{"formula": "orthorhombic Al3As3Ga2P2", "sg": "#44", "case": "(100) surface, 8.0 Å thick layer", "xc": "PBEsol+D3(BJ)", "electron affinity [eV]": 4.22}
{"formula": "trigonal indium gallium aluminum selenide In3Ga4AlSe8", "sg": "#156", "xc": "PBE+D3(BJ)", "calculated widest gap near the Fermi level [eV]": 0.621, "calculated gap between filled and empty levels [eV]": 0.621}